DFT results

| crystal | case | method | remark | result |
|---|---|---|---|---|
| beta-silicon carbide | Ge_i, most stable configuration on the diffusion path | HSE06 hybrid DFT | a rival form or path lies close; not checked against measurements | P_min (q = 0), lowest principal value of the elastic dipole tensor P_ij (P > 0 for expansion) 17.6 eV; intermediate eigenvalue of the elastic dipole tensor in charge state 0 (positive for lattice expansion) 36.1 eV; largest principal value of the elastic dipole tensor in charge state 0 (positive for lattice expansion) 49.3 eV |
| reaction Co(CO)2(NO)(N2)(g) → Co(CO)2(N2)(g) + NO(g) | - | r²SCAN-D4//ωB97X-D3(BJ) | not checked against measurements | bond dissociation energy at 0 K 2.39 eV |
| reaction Mo((CH3)3CN)2(N(CH3)2)2* → Mo((CH3)3CN)(N(CH3)2)2* + (CH3)3CN* on Mo(110) precovered with 24.0 B per nm² | lateral cell area: 1.75 nm² | r²SCAN+rVV10//rev-vdW-DF2 | the same calculation in rev-vdW-DF2 missed its lab check on clean surfaces' barriers; the saddle has no imaginary mode on a rigid slab; the surface itself rearranges; the search may have missed a lower arrangement of the layer; DFT didn't follow the whole path | transition-state energy referenced to the vapour-phase reactant -3.02 eV; change in transition-state energy from the clean surface, with both energies relative to the gas 1.79 eV |
| nitrogen substituting for oxygen in amorphous indium gallium zinc oxide (In:Ga:Zn = 2:2:1) | In–O bond distances of 2.05, 2.07 and 2.14 Å at this oxygen site before the defect is introduced | HSE06 hybrid DFT | a learned potential made the glass; not checked against measurements, and a related check on crystals missed; a single hole may be bound too weakly; one site in one model | effective U of the defect -0.30 eV |
| magnesium oxide | B_Mg–B_Mg center, charge 0, C2 symmetry, atom: the other of the defect's two B, with 3 O, 1 B and 3 Mg as neighbours | r2SCAN meta-GGA | the structure may be metastable in r2SCAN | highest local vibrational mode (LVM) frequency with only this atom allowed to move 1081 cm⁻¹; Einstein wavenumber along the intermediate principal axis (all other atoms fixed) 694 cm⁻¹; lowest principal Einstein frequency of the atom with the rest of the lattice held fixed 586 cm⁻¹ |
| amorphous indium gallium zinc oxide with an atomic ratio of In:Ga:Zn = 10:1:1 | O atom (bonded to 4 In; 3.20 Å from the defect) at an O vacancy holding one H (charge +1; as H on metal; the missing O was bonded to 4 In; nearest metals In at 2.2 Å, In at 2.2 Å, In at 2.3 Å, In at 2.3 Å and In at 3.4 Å) | HSE06 on r²SCAN geometries | such values missed their lab check; a learned potential made the glass | oxygen-17 quadrupolar coupling C_Q 1.99 MHz |
| gas-phase addition reaction of RuO4 with SiH4 giving RuO2(SiH3O)(OH) | - | ωB97X-D3(BJ) | - | q(Ru) (Hirshfeld, reactant 1) 1.07 e; R_H–Si (reacting bond in reactant 2) 1.48 angstrom; Mayer bond index for the H-Si bond that reacts in the second reactant 0.96 |
| gallium nitride | Fe_i, most stable configuration on the diffusion path | HSE06 hybrid DFT | the supercell may bias an open shell's anisotropy; not checked against measurements | min eig(P_ij), elastic dipole tensor, q = +2, E_F − E_VBM = 0 (positive for expansion) 13.5 eV; intermediate principal value of the elastic dipole tensor (positive = expansive) for charge state +2, Fermi level at the VBM 18.8 eV; highest principal component of the elastic dipole tensor, P_max (charge state +2, Fermi level at the valence band maximum, positive for expansion of the host) 18.8 eV |
| interfacial Al in the Cu(111)/TaN(111) coincidence cell (rocksalt TaN terminated by Ta) | areal solute density 1/0.72 nm⁻², commensurate 13:9 surface cells, θ = 13.9°, ε(TaN) = -2.3%, -2.3% | DFT (PBEsol) | not checked against measurements; an idealized interface, with no sites tried inside the TaN; the partner has distorted | lowest segregation energy, referenced to a substitutional site in bulk Cu (negative values favour segregation) -0.12 eV |
| P substituting for one Sc atom in the outermost atomic layer of Sc-terminated ScSi(010) | axes c < a < b, P relaxes off the site | rev-vdW-DF2 | this method missed its lab check on pure metals; run without spin, though it may be magnetic; metastable, as the impurity lies over 1 eV lower away from the site | energy change on replacing one scandium atom with phosphorus drawn from gaseous PH3 less 3/2 H2, the removed atom going to solid scandium 1.46 eV; energy of segregation from the corresponding site 4.8 Å deep to this site (negative if favorable) -1.15 eV |
| ZrO2:Yb (Pca2₁, 12.5% cation-site substitution, 3.12% of O sites vacant for charge balance) | no applied stress, one SQS realization with cell contents Zr28Yb4O62 | r2SCAN meta-GGA | not checked against measurements; uncertain, as one strain is very soft | B_H 199 GPa; modulus of rigidity (Hill average) 82 GPa |
| gaseous Hf(NEtMe)(OMe)3 | - | PBE0-D3(BJ) | - | Hf-N bond length (central atom to ligand) 2.044 angstrom; Hf-O bond length (central atom to ligand) 1.915 angstrom; intrinsic atomic orbital partial charge on the central hafnium 1.52 e; q_Bader(Hf), central atom 2.63 e |